First-principles data

Within LAK on r2SCAN geometries, an O atom (bonded to 3 In and 1 Zn; 3.75 Å from the defect) at interstitial H (charge -1; as a hydroxyl; nearest metals Zn at 2.6 Å, Zn at 2.7 Å, Zn at 2.8 Å, In at 2.9 Å and In at 3.3 Å) in a-InGaZnO4 obtained at a quenching rate of 270 K ps⁻¹ (remark: such values missed their lab check; a learned potential made the glass; metals trap two of the electrons, and in HSE06 such forms are almost never as stable as charge +1; includes a lasting rearrangement of the glass; the sign means little, as η is near 1) is found to have an oxygen-17 quadrupolar coupling C_Q of 1.73 MHz.